Simulation summary

formula & space group & method & result \\
\hline
Zr₄CoNiBi₂ & Pm & DFT (r2SCAN) & field gradient Vzz (Co) -4.84 ×10²¹ V/m²; field gradient's asymmetry (Co) 0.06; quadrupole coupling size (Co) 49.2 MHz; highest NQR line (Co) 10.5 MHz; field gradient Vzz (Ni) -4.41 ×10²¹ V/m²; field gradient's asymmetry (Ni) 0.10 \\
MgCdS₂ & C2/m & DFT (r2SCAN) & field gradient Vzz (Mg) 0.56 ×10²¹ V/m²; field gradient's asymmetry (Mg) 0.42; quadrupole coupling size (Mg) 2.71 MHz; highest NQR line (Mg) 0.788 MHz; field gradient Vzz (Cd) 9.18 ×10²¹ V/m²; field gradient's asymmetry (Cd) 0.12 \\
CaRh & Cmcm & DFT (r2SCAN) & field gradient Vzz (Ca) 1.52 ×10²¹ V/m²; field gradient's asymmetry (Ca) 0.89; quadrupole coupling size (Ca) 1.50 MHz; highest NQR line (Ca) 0.294 MHz \\
TiCo₄Zn₃ & I4/mmm & DFT (r2SCAN) & field gradient Vzz (Ti) -0.42 ×10²¹ V/m²; field gradient's asymmetry (Ti) 0.56; quadrupole coupling size (Ti) 2.53 MHz; highest NQR line (Ti) 0.524 MHz; field gradient Vzz (Co) -1.92 ×10²¹ V/m²; field gradient's asymmetry (Co) 0.94 \\
CuTi2Te4 & Fd-3m & r2SCAN+rVV10 & field gradient Vzz (Cu) 0.00 ×10²¹ V/m²; field gradient Vzz (Ti) 1.55 ×10²¹ V/m²; field gradient's asymmetry (Ti) 0.00; quadrupole coupling size (Ti) 9.27 MHz; highest NQR line (Ti) 1.99 MHz; field gradient Vzz (Te) 1.97 ×10²¹ V/m² \\
CeMgPt & P-62m & DFT (r2SCAN) & field gradient Vzz (Mg) 0.78 ×10²¹ V/m²; field gradient's asymmetry (Mg) 0.39; quadrupole coupling size (Mg) 3.78 MHz; highest NQR line (Mg) 1.10 MHz \\
Sr5InSi2 & I4/mcm & DFT (r2SCAN) & field gradient Vzz (In) -12.2 ×10²¹ V/m²; field gradient's asymmetry (In) 0.00; quadrupole coupling size (In) 229 MHz; highest NQR line (In) 38.1 MHz; field gradient Vzz (Si) 2.75 ×10²¹ V/m²; field gradient's asymmetry (Si) 0.57 \\
MgNiP & P4/nmm & DFT (r2SCAN) & field gradient Vzz (Mg) -1.17 ×10²¹ V/m²; field gradient's asymmetry (Mg) 0.00; quadrupole coupling size (Mg) 5.64 MHz; highest NQR line (Mg) 1.69 MHz; field gradient Vzz (Ni) 1.91 ×10²¹ V/m²; field gradient's asymmetry (Ni) 0.00 \\
InAl₃As₄ & P-43m & DFT (r2SCAN) & field gradient Vzz (In) 0.00 ×10²¹ V/m²; field gradient Vzz (Al) -0.59 ×10²¹ V/m²; field gradient's asymmetry (Al) 0.00; quadrupole coupling size (Al) 2.11 MHz; highest NQR line (Al) 0.632 MHz; field gradient Vzz (As) 2.36 ×10²¹ V/m² \\
MgCdSn2As4 & I-4 & r2SCAN+rVV10 & field gradient Vzz (Mg) 0.37 ×10²¹ V/m²; field gradient's asymmetry (Mg) 0.00; quadrupole coupling size (Mg) 1.80 MHz; highest NQR line (Mg) 0.541 MHz; field gradient Vzz (Cd) 1.58 ×10²¹ V/m²; field gradient's asymmetry (Cd) 0.00 \\
WMo14Cr & P4/mmm & DFT (r2SCAN) & field gradient Vzz (W) -0.86 ×10²¹ V/m²; field gradient's asymmetry (W) 0.00; field gradient Vzz (Cr) -0.26 ×10²¹ V/m²; field gradient's asymmetry (Cr) 0.00; quadrupole coupling size (Cr) 0.932 MHz; highest NQR line (Cr) 0.466 MHz \\
Zr2FeRu5B2 & P4/mbm & DFT (r2SCAN) & field gradient Vzz (Zr) 5.55 ×10²¹ V/m²; field gradient's asymmetry (Zr) 0.68; quadrupole coupling size (Zr) 23.6 MHz; highest NQR line (Zr) 6.59 MHz; field gradient Vzz (Fe) -0.28 ×10²¹ V/m²; field gradient's asymmetry (Fe) 0.00 \\
BaIn₂Te₄ & P4/nbm & r2SCAN+rVV10 & field gradient Vzz (Ba) 2.48 ×10²¹ V/m²; field gradient's asymmetry (Ba) 0.00; quadrupole coupling size (Ba) 14.2 MHz; highest NQR line (Ba) 7.08 MHz; field gradient Vzz (Te) -36.6 ×10²¹ V/m²; field gradient's asymmetry (Te) 0.23 \\
C₈H₇I₂NS₂ & Pna2₁ & r2SCAN+rVV10 & field gradient Vzz (N) -6.15 ×10²¹ V/m²; field gradient's asymmetry (N) 0.12; quadrupole coupling size (N) 3.04 MHz; highest NQR line (N) 2.37 MHz \\
Cu₂RhGe & Fmmm & DFT (r2SCAN) & field gradient Vzz (Rh) -6.63 ×10²¹ V/m²; field gradient's asymmetry (Rh) 0.66; field gradient Vzz (Ge) 6.86 ×10²¹ V/m²; field gradient's asymmetry (Ge) 0.46; quadrupole coupling size (Ge) 32.5 MHz; highest NQR line (Ge) 5.33 MHz \\
Sr₂PdCu₃Sb₄ & P-4m2 & DFT (r2SCAN) & field gradient Vzz (Sr) -1.07 ×10²¹ V/m²; field gradient's asymmetry (Sr) 0.83; quadrupole coupling size (Sr) 7.89 MHz; highest NQR line (Sr) 1.24 MHz; field gradient Vzz (Pd) 0.65 ×10²¹ V/m²; field gradient's asymmetry (Pd) 0.00 \\